Calculated properties

[r²SCAN+SOC] Ta5Mo (space group P-3m1, No. 164), (10-10) surface plane, 15.9 Å film: DOS within ~0.2 eV of EF = 1.168 states/eV per atom
[DFT (PBEsol)] Co (space group P6/mmm), (10-10) surface, 11.2 Å film: DOS within ~0.2 eV of EF = 0.876 states/eV per atom, near-EF spin polarization = -64.17 %, largest atomic spin magnetic moment = 1.821 μB
[DFT (PBEsol)] V9Ir (space group C2/m, No. 12), (010) surface plane, 4.2 Å film: DOS within ~0.2 eV of EF = 1.592 states/eV per atom
[HSEsol] BaRuIrAs2, thin (100)-oriented layer, about 8 Å thick, with Rh for the outermost Ru: DOS within ~0.2 eV of EF = 0.420 states/eV per atom
[r²SCAN+rVV10+SOC] Nb2WS6 (space group C2/m), sheet, 2 layers (remark: doubtful): DOS within ~0.2 eV of EF = 0.311 states/eV per atom
[DFT (r2SCAN)] PtPd8Zn2 (space group C2/m, No. 12), (100) surface plane, 13.4 Å film: DOS within ~0.2 eV of EF = 1.096 states/eV per atom
[HSEsol+SOC] Nb5In (space group P4/mmm), (110) surface, 9.6 Å film: DOS within ~0.2 eV of EF = 0.817 states/eV per atom
[hybrid DFT (HSE06)] BaPt4B4 (space group I4/m, No. 87): DOS within ~0.2 eV of EF = 0.163 states/eV per atom
[r²SCAN+SOC] Pt5P2 (space group C2/c, No. 15), (001) surface plane, 3.7 Å film (remark: doubtful): DOS within ~0.2 eV of EF = 0.530 states/eV per atom
[hybrid DFT (HSE06)] Fe2Pt2Ni5, (100) film, about 12 Å thick (on the ordered crystal's own axes), with Pd for the outermost Ni: DOS within ~0.2 eV of EF = 0.343 states/eV per atom, near-EF spin polarization = -16.89 %, largest atomic spin magnetic moment = 3.367 μB
[DFT (r2SCAN)] Nb2Rh3Zn (space group P4/mmm, No. 123), (110) surface plane, 8.1 Å film: DOS within ~0.2 eV of EF = 0.835 states/eV per atom
[HISS] TaRuRhGa (space group I-4m2, No. 119), (100) surface plane, 4.1 Å film: DOS within ~0.2 eV of EF = 0.619 states/eV per atom
[DFT (PBEsol)] CeAu4Zn2 (space group I4/mmm, No. 139), (100) surface plane, 3.5 Å film: DOS within ~0.2 eV of EF = 2.662 states/eV per atom, near-EF spin polarization = 87.66 %, largest atomic spin magnetic moment = 1.038 μB
[HLE17] SrVCoP2 (space group I-4m2), (100) surface, 7.6 Å film: DOS within ~0.2 eV of EF = 0.548 states/eV per atom, near-EF spin polarization = -14.68 %, largest atomic spin magnetic moment = 2.329 μB
[BEEF-vdW] Au3Cu2 (space group I4/mmm, No. 139), (110) surface plane, 6.0 Å film: DOS within ~0.2 eV of EF = 0.324 states/eV per atom
[optPBE-vdW] La2BiTe (space group I41/amd, No. 141), (110) surface plane, 9.2 Å film: DOS within ~0.2 eV of EF = 0.707 states/eV per atom
[DFT (r2SCAN)] NiCu3Al (space group R3m, No. 160), (11-20) surface plane, 5.2 Å film: DOS within ~0.2 eV of EF = 0.554 states/eV per atom, near-EF spin polarization = -16.45 %, largest atomic spin magnetic moment = 0.673 μB
[DFT (PBEsol)] Ti3FeRh2 (space group P4/mmm), (110) surface, 6.2 Å film (remark: doubtful): DOS within ~0.2 eV of EF = 0.899 states/eV per atom
[vdW-DF3-opt1] Hf2NbCN2 (space group I4mm, No. 107), (100) surface plane, 9.5 Å film: DOS within ~0.2 eV of EF = 0.453 states/eV per atom
[rev-vdW-DF2] PuRh3 (space group Pm-3m, No. 221), (111) surface plane, 4.5 Å film: DOS within ~0.2 eV of EF = 4.260 states/eV per atom
[DFT (r2SCAN)] Sc3PdAg2 (space group P4/mmm, No. 123), (101) surface plane, 9.5 Å film: DOS within ~0.2 eV of EF = 0.833 states/eV per atom
[r²SCAN+SOC] ZrRuRhGa (space group F-43m, No. 216), (110) surface plane, 8.8 Å film: DOS within ~0.2 eV of EF = 0.447 states/eV per atom
[DFT (LDA)] Ni3In (space group P63/mmc, No. 194), (0001) surface plane, 10.4 Å film: DOS within ~0.2 eV of EF = 1.379 states/eV per atom, near-EF spin polarization = -40.41 %, largest atomic spin magnetic moment = 0.235 μB
[HSE12s] Sc3GeS2, thin (001)-oriented layer, about 11 Å thick ({110} on the underlying cubic axes), with Al for the outermost Sc: DOS within ~0.2 eV of EF = 0.338 states/eV per atom
[DFT (LDA)] TiNb4 (space group C2/m, No. 12): DOS within ~0.2 eV of EF = 1.517 states/eV per atom
[HISS+SOC] La2AlSi (space group Pmc21, No. 26), (010) surface plane, 6.1 Å film: DOS within ~0.2 eV of EF = 0.984 states/eV per atom
[r²SCAN+SOC] LaAuAgGe2 (space group I-4m2, No. 119): DOS within ~0.2 eV of EF = 0.262 states/eV per atom
[DFT (PBEsol)] MgSc2Zn (space group P4mm, No. 99): DOS within ~0.2 eV of EF = 1.098 states/eV per atom, average Fermi velocity = 2.838 10⁵ m/s, Hill shear modulus = 37.10 GPa, E_Hill = 91.77 GPa, C11 = 94.16 GPa, C12 = 32.04 GPa
[rev-vdW-DF2] WCu4Al3, thin (110)-oriented layer, about 8 Å thick, with Ta for the outermost Al: DOS within ~0.2 eV of EF = 0.663 states/eV per atom
[DFT (r2SCAN)] Zr6CuTe2 (space group P-62m, No. 189), (10-10) surface plane, 19.7 Å film: DOS within ~0.2 eV of EF = 0.929 states/eV per atom
[hybrid DFT (HSE06)] ScZrRuFe (space group F-43m, No. 216), (110) surface plane, 4.5 Å film: DOS within ~0.2 eV of EF = 0.527 states/eV per atom, near-EF spin polarization = -14.17 %, largest atomic spin magnetic moment = 2.984 μB
[DFT (LDA)] orthorhombic IrSi, (010) surface plane, 6.5 Å film: DOS within ~0.2 eV of EF = 0.457 states/eV per atom